First-principles data

r2SCAN on HSE06 geometries run on gallium mononitride (GaN), defect pair of B at the Ga position and As at the N position, charge +1, spin 1/2, about Cs symmetry, nucleus: Ga with 3 N at 1.92 to 1.93 Å and 1 As at 2.31 Å, 2.31 Å from the atom with the most spin, mean of 2 alike finished: ⁶⁹Ga quadrupolar coupling constant CQ = 11.4 MHz, net spin within the atom's Voronoi cell = 0.012 electrons